Simulation summary

Q: What does GW (G0W0 from PBE) give for GeSiO4 (space group Cmmm, #65) (+2.4% uniaxial strain along [100])?
A: The calculated energy gap is 4.91 eV.

Q: What does GGA-PBE give for HfNb5C5 (space group Cm)?
A: The unit cell dimension a is 5.508 Å, the cell parameter along the b axis is 9.571 Å, the c-axis length is 5.503 Å, the crystallographic density Dx is 8.525 g/cm3, the mean NN distance is 2.150 Å and the conventional unit cell angle β is 109.3 degrees.

Q: What does GGA-PBEsol give for HfVCSi (space group R3m, #160)?
A: The unit cell dimension a is 3.087 Å, the c-axis length is 19.43 Å, the crystallographic density Dx is 8.373 g/cm3, the mean NN distance is 2.236 Å, the d_min(Si–first shell) is 2.606 Å and the first-shell Si bond distance (max.) is 3.087 Å.

Q: What does GGA-PBEsol give for YAlO3 (space group R-3c, #167) (started as R3c)?
A: The relative energy vs. the R-3c polymorph is 0.00 meV atom⁻¹.

Task: estimate the GGA-PBEsol result for Hf3AlC2 (space group P6_3/mmc, #194) (on the lattice of Ti3AlC2).
Answer: bulk modulus B0 326 GPa

Q: What does WC give for TaNbN2 (space group P-6m2, #187) (+1.2% uniaxial strain along [1-100])?
A: The cell volume per atom is 10.8 Å^3/atom.

Task: estimate the r²SCAN result for PtMnSb (space group I-4m2, #119) (remark: not the ground state; doubtful: it includes the strain energy of another functional's geometry).
Answer: formation energy from the elements -0.58 eV/atom

When unstrained CdS (phase not stated) is measured, the electron mass is 0.2 m_e (isotropic).
Task: estimate the LDA result for cubic CdS (space group F-43m, #216) (-3% biaxial strain in the (111) plane).
Answer: electron effective mass m* 0.09 m_e

Q: What does LDA give for CaAl2ZrO6 (space group R32)?
A: The harmonic mean of the directional hole effective masses is 0.979 m_e.

Task: estimate the MACE-MPA-0 (machine-learned potential) result for Ca2HfZrO6 (space group P4/mmm, #123).
Answer: shear modulus (VRH average) 83.60 GPa, Hill-averaged Young's modulus 214.8 GPa, elastic stiffness c11 271.2 GPa, elastic stiffness c12 147.8 GPa, elastic stiffness c13 78.98 GPa and elastic stiffness c33 339.6 GPa

Q: What does r²SCAN give for Ca3Mn2O7 (space group Cmc21) (+3% uniaxial strain along [001]) (remark: doubtful)?
A: The harmonic mean of the directional hole effective masses is 3.688 m_e.

Task: estimate the MS2 result for WPO5 (space group Pnma, #62) (remark: doubtful).
Answer: average DOS within approximately ±0.4 eV of the Fermi level 0.370 states/eV per atom